With DFT (r2SCAN), we obtain for CrTi2V2S6 (R-3, No. 148) a shear modulus of 63 GPa and a Young's modulus of 154 GPa.
With r2SCAN+U+rVV10, we obtain for Fe3(HPO4)(H2PO4)(OH)6·6H2O (P1) a shear modulus of 30 GPa and a Young's modulus of 78 GPa.
Calculations on Ni2CrO5 (I41/amd, No. 141) with r2SCAN+U yield a shear modulus of 62 GPa and a Young's modulus of 160 GPa.
With DFT (r2SCAN), we obtain for ScNb3Fe8 (P3m1, No. 156) a shear modulus of 89 GPa and a Young's modulus of 222 GPa.
With DFT (PBEsol), we obtain for Mg2Ta3Be12C10 (P4/mmm, No. 123) a shear modulus of 180 GPa and a Young's modulus of 413 GPa.
Calculations on Re(NH3)2O(OH)2 (P1) with r2SCAN+rVV10 yield a shear modulus of 40 GPa and a Young's modulus of 98 GPa.
Calculations on ThVN3 (R3c, No. 161) with DFT (r2SCAN) yield a shear modulus of 66 GPa and a Young's modulus of 175 GPa.
Calculations on CoSi (P21/c, No. 14) with DFT (r2SCAN) yield a shear modulus of 133 GPa and a Young's modulus of 337 GPa.
With DFT (r2SCAN), we obtain for Mn3NiSi4 (P21, No. 4) a shear modulus of 101 GPa and a Young's modulus of 254 GPa.
With DFT (r2SCAN), we obtain for Co2Be (I4/mmm) a shear modulus of 106 GPa and a Young's modulus of 269 GPa.
With DFT (r2SCAN), we obtain for Cr3Fe3Si2P (P-62m) a shear modulus of 122 GPa and a Young's modulus of 291 GPa.
With DFT (r2SCAN), we obtain for Sc3Ni8Zn5 (Pm-3m) a shear modulus of 26.5 GPa and a Young's modulus of 74.9 GPa.
With DFT (r2SCAN), we obtain for Sc6Ni12Cu6Ga14Ge (Pm-3) a shear modulus of 70 GPa and a Young's modulus of 179 GPa.
Calculations on CaY2Te4 (C2/m, No. 12) with r2SCAN+rVV10 yield a shear modulus of 22 GPa and a Young's modulus of 54 GPa.
Calculations on Cd4NiO5 (R-3m) with r2SCAN+U yield a shear modulus of 59 GPa and a Young's modulus of 157 GPa.
With DFT (r2SCAN), we obtain for V11As12 (R-3, No. 148) a shear modulus of 64 GPa and a Young's modulus of 159 GPa.
Calculations on Co4Pt4Ga (I4/mmm) with DFT (r2SCAN) yield a shear modulus of 64 GPa and a Young's modulus of 174 GPa.
With DFT (PBEsol), we obtain for LiScRhBi (F-43m, No. 216) a shear modulus of 46 GPa and a Young's modulus of 119 GPa.
Calculations on Sc2Mn3Co (P63/mmc, No. 194) with DFT (PBEsol) yield a shear modulus of 68 GPa and a Young's modulus of 182 GPa.
Calculations on Nb4WMo2Bi (Pmmm, No. 47) with DFT (r2SCAN) yield a shear modulus of 70 GPa and a Young's modulus of 188 GPa.
Calculations on Na4CdO3 (P21/c) with r2SCAN+rVV10 yield a shear modulus of 30 GPa and a Young's modulus of 78 GPa.
Calculations on Ag2Bi4Se7 (R-3m, No. 166) with r2SCAN+rVV10 yield a shear modulus of 17 GPa and a Young's modulus of 45 GPa.
With r2SCAN+U, we obtain for Fe2AlO4 (C2/c) a shear modulus of 74 GPa and a Young's modulus of 196 GPa.
With DFT (r2SCAN), we obtain for Bi2InOsO7 (Amm2, No. 38) a shear modulus of 59 GPa and a Young's modulus of 156 GPa.
With DFT (r2SCAN), we obtain for NaSr2Se (P4/nmm, No. 129) a shear modulus of 12 GPa and a Young's modulus of 30 GPa.
With DFT (r2SCAN), we obtain for Ni6Zn5Al (P2/m, No. 10) a shear modulus of 73 GPa and a Young's modulus of 193 GPa.
Calculations on Rb2K2TiSiF12 (P-3m1) with DFT (r2SCAN) yield a shear modulus of 15 GPa and a Young's modulus of 39 GPa.
With DFT (PBEsol), we obtain for BaIn (Cmcm, No. 63) a shear modulus of 8 GPa and a Young's modulus of 22 GPa.
With DFT (PBEsol), we obtain for TcMn6Os (P-6m2, No. 187) a shear modulus of 144 GPa and a Young's modulus of 377 GPa.
Calculations on CoAl3O6 (R32, No. 155) with r2SCAN+U yield a shear modulus of 167 GPa and a Young's modulus of 413 GPa.
Calculations on TaFe4Si (P63mc, No. 186) with DFT (r2SCAN) yield a shear modulus of 113 GPa and a Young's modulus of 286 GPa.
With DFT (r2SCAN), we obtain for Nd4CuMn3P3O4Te (P4/nmm, No. 129) a shear modulus of 39 GPa and a Young's modulus of 101 GPa.